First-principles data

At the hybrid DFT (HSE06) level, Sr3Cu2O4Cl2 (I4/mmm) shows a max abs(m) in Cu atomic spheres of 0.66 Bohr magnetons.
At the hybrid DFT (HSE06) level, KCd2MoF8 (P2/m) shows a max abs(m) in Mo atomic spheres of 1.75 Bohr magnetons.
According to hybrid DFT (HSE06), Sr3NiIr2O9 (P-3m1) has a max abs(m) in Ni atomic spheres of 1.72 Bohr magnetons, a max abs(m) in Ir atomic spheres of 0.91 Bohr magnetons and a max abs(m) in O atomic spheres of 0.23 Bohr magnetons.
At the hybrid DFT (HSE06) level, CrF3·3H2O (R3m) shows a max abs(m) in Cr atomic spheres of 2.42 Bohr magnetons.
According to hybrid DFT (HSE06), BaCuTiS3 (Cmcm) has a max abs(m) in Ti atomic spheres of 0.84 Bohr magnetons.
At the hybrid DFT (HSE06) level, C32H22CuN8O4S4 (P1) shows a max abs(m) in Cu atomic spheres of 0.47 Bohr magnetons.
According to hybrid DFT (HSE06), Ni6AlSb (P4/mmm) has a max abs(m) in Ni atomic spheres of 0.84 Bohr magnetons.
At the hybrid DFT (HSE06) level, Magnéli phase V6O11 shows a max abs(m) in V atomic spheres of 1.45 Bohr magnetons.
According to hybrid DFT (HSE06), RbNbF5 (C2/c) has a max abs(m) in Nb atomic spheres of 0.48 Bohr magnetons.
At the hybrid DFT (HSE06) level, K2NiF4-type Sr2VO4 shows a max abs(m) in V atomic spheres of 0.77 Bohr magnetons.
According to hybrid DFT (HSE06), Sr2FeAlO6 (Fm-3m) has a max abs(m) in Fe atomic spheres of 2.66 Bohr magnetons.
According to hybrid DFT (HSE06), Y2CrSbO7 (Imma) has a max abs(m) in Cr atomic spheres of 2.50 Bohr magnetons.
At the hybrid DFT (HSE06) level, V2O4(OH) (C2/m) shows a max abs(m) in V atomic spheres of 0.79 Bohr magnetons.
According to hybrid DFT (HSE06), KCuAsCl6 (C2) has a max abs(m) in Cu atomic spheres of 0.66 Bohr magnetons.
At the hybrid DFT (HSE06) level, Li4MnI6F (F-43m) shows a max abs(m) in Mn atomic spheres of 4.37 Bohr magnetons.
According to hybrid DFT (HSE06), Na2NpO2Cl4 (C2/m) has a max abs(m) in Np atomic spheres of 0.79 Bohr magnetons.